First-principles data

Task: estimate the r2SCAN on r2SCAN+rVV10 geometries result for a surface Cu atom (bonded to O, and to O of the adsorbate; 0.6 Å below the adsorbate-free surface's top heavy atom) beside reacted CF3COOH (split into C2F3O2 (on Cu) and H (on O)) on bare Cu2O(111) (coverage 0.81 per nm²) (remark: another termination may be more stable; the surface is metastable, as it has a lower form; includes a rearrangement of the slab; other products may be lower).
Answer: Cu Bader charge (ground state) 0.58 e and atoms-in-molecules (AIM) charge on Cu with the core vacancy present and its charge counted 1.14 e

Task: estimate the r2SCAN on r2SCAN+rVV10 geometries result for a surface Cu atom (bonded to 9 Cu, and to Ti of the adsorbate; level with the adsorbate-free surface's top heavy atom) beside intact adsorbed Ti(OMe)4 on pristine copper (111) substrate (coverage 1.14 per nm²).
Answer: Cu Bader charge (ground state) -0.08 e and atoms-in-molecules (AIM) charge on Cu with the core vacancy present and its charge counted 0.39 e

Q: What does r2SCAN (VASP) give for Cu interstitial at the (111) coherent twin boundary in cubic BP in F-43m, no. 216 (a rotation twin, charge +1)?
A: The QTAIM charge of Cu at the energetically most favorable site in the fault is 0.4 e, the distance from Cu to its nearest B neighbour at the most energetically favourable site in the fault is 2.043 angstrom, the QTAIM charge of Cu at a site remote from the fault is 0.4 e and the smallest copper–boron separation well away from the fault is 2.053 angstrom.